First-principles data

compound & symmetry & functional & result \\
\hline
MgCu2-type terbium dialuminide & - & r2SCAN meta-GGA & CIE L* 83; a* coordinate in CIELAB color space -2; yellowness (b*) 6; colour coordinate C* (CIELAB) 6 \\
tetragonal Zr$_{3}$Pd$_{2}$Zn & P4mm, tetragonal & r2SCAN meta-GGA & elastic stiffness C11 179 GPa; elastic stiffness C12 96.0 GPa; elastic stiffness C13 115 GPa; elastic stiffness C33 162 GPa; elastic stiffness C44 57.0 GPa; elastic stiffness C66 58.7 GPa \\
tetragonal RbPaSe$_{2}$S & P4/mmm, tetragonal & r2SCAN+rVV10 & rubidium electric field gradient (V$_{zz}$) -0.35 ×10²¹ V/m²; (V$_{xx}$ − V$_{yy}$)/V$_{zz}$ at the Rb site 0.00; size of the Rb NMR quadrupolar coupling C$_{Q}$ 1.14 MHz; position of the highest-frequency peak in the rubidium NQR spectrum 0.569 MHz; protactinium electric field gradient (V$_{zz}$) -11.7 ×10²¹ V/m²; (V$_{xx}$ − V$_{yy}$)/V$_{zz}$ at the Pa site 0.00 \\
orthorhombic SrPtSi$_{2}$ & Cmcm, orthorhombic & r2SCAN meta-GGA & C$_{abs}$/V of a small sphere in water (400–700 nm) 22 μm²/μm³; C$_{abs}$/V of a small sphere in water (700–1350 nm) 8.6 μm²/μm³ \\
ZnRh2Se4 & Fd-3m & r2SCAN meta-GGA & number of electrons in occupied 3d states per Zn atom 10; DOS-weighted average of E − E$_{VBM}$ over occupied Zn 3d states -7.12 eV; number of electrons in occupied 4d states per Rh atom 7.9; DOS-weighted average of E − E$_{VBM}$ over occupied Rh 4d states -2.44 eV; number of electrons in occupied 4p states per Se atom 4.5; DOS-weighted average of E − E$_{VBM}$ over occupied Se 4p states -3.34 eV \\
rhombohedral K$_{2}$Mn(CO$_{3}$)$_{2}$ & R$\bar{3}$m, rhombohedral & r2SCAN+U & elastic stiffness C11 152 GPa; elastic stiffness C12 57.8 GPa; elastic stiffness C13 34.8 GPa; elastic stiffness C33 59.9 GPa; elastic stiffness C44 8.7 GPa; elastic stiffness C14 0.5 GPa \\
hexagonal V$_{4}$GaC$_{2}$As & P$\bar{6}$m2, hexagonal & r2SCAN meta-GGA & average net Bader charge per V atom 1.28 e; average net Bader charge per Ga atom -0.64 e; average net Bader charge per C atom -1.79 e; average net Bader charge per As atom -0.92 e \\
rhombohedral Rb2 S8 U3 Zn1 & R3m, No. 160 & r2SCAN+rVV10 & zinc electric field gradient (V$_{zz}$) 12.4 ×10²¹ V/m²; (V$_{xx}$ − V$_{yy}$)/V$_{zz}$ at the Zn site 0.00; size of the Zn NMR quadrupolar coupling C$_{Q}$ 36.6 MHz; position of the highest-frequency peak in the zinc NQR spectrum 11.0 MHz \\
monoclinic Sc$_{3}$Nb$_{2}$C$_{4}$ & C2/m, monoclinic & r2SCAN meta-GGA & unscreened free-electron (Drude) plasma energy 2.55 eV; lowest unscreened intraband plasma energy over electric-field directions 2.07 eV; lowest plasmon frequency 15.36 eV; opaque-surface solar absorptance α$_{sol}$ 54 %; luminous transmittance of a 10 nm thick film 32 %; spectral width of the hyperbolic regime 0.00 eV \\
tetragonal TlCu$_{4}$S$_{3}$ & P4/mmm, tetragonal & r2SCAN meta-GGA & reflectivity at 450 nm 25 %; reflectivity at 550 nm 31 %; reflectivity at 633 nm 27 %; reflectivity at 650 nm 25 % \\
MnGa2AsO8 & Cmmm & r2SCAN+U & maximum ρλ over the transport axes 51.1 ×10⁻¹⁶ Ω m²; charge-current spin polarization P$_{j}$ 34 % \\
monoclinic AgC$_{4}$O$_{2}$Br$_{2}$ & P2$_{1}$/c, monoclinic & r2SCAN+rVV10 shifted to the HSE06 gap & refractive index at 589 nm at 10° to the c axis 1.94; b-axis refractive index at 589 nm 1.97; n(589 nm) nearly ⊥ bc 2.11 \\